DFT results

[r2SCAN+rVV10] vacuum-separated Hf0.5Zr0.5O2 (100) slab containing 2 cation layers and constructed from the monoclinic structure (space group P21/c), Hf and Zr ordered on alternating planes, unpassivated (remark: not checked against measurements): mean effective coordination number CN_eff for cation plane 1 from the top surface and its counterpart from the bottom surface = 5.2